Task: estimate the LDA result for wurtzite GaN doped with 8.33% Y on the cation sites ((0001) film at +3% biaxial strain, one quasi-random Ga44Y4N48 cell) (remark: not checked against measurements).
Answer: longitudinal sound speed along c at open circuit 7.28 km/s

Q: What does r2SCAN ΔSCF on r2SCAN+rVV10 geometries give for an O atom (in Cl2HHfO; bonded to H and Hf; accepting an H bond from O) of the adsorbed product of the step O-HfCl3* + H2O → O-HfCl2(OH)* + HCl (earlier: HfCl4 binds at O-H and loses Cl as HCl) on hydroxylated α-Al2O3(0001), with 15.3 bridging OH per nm² (coverage 0.73 per nm²) (remark: its lab check passed, but had no case like this; the product may have lower forms)?
A: The core-level O 1s binding energy (from the vacuum level of the adsorbate-free surface, calibrated to one measured line) is 535.80 eV, the core-level O 1s binding-energy shift (relative to the substrate's own line) is 1.56 eV, the initial-state part of the O 1s shift (relative to the substrate's own line) is 1.01 eV and the final-state (screening) part of the O 1s shift (relative to the substrate's own line) is 0.55 eV.